Simulation summary

Task: estimate the DFT (r2SCAN) result for Ta substituting for Ge in β-MoGe2 (I4/mmm) (1 in 18).
Answer: electronic DOS in a window of about ±0.4 eV centered on the Fermi energy 0.252 states/eV per atom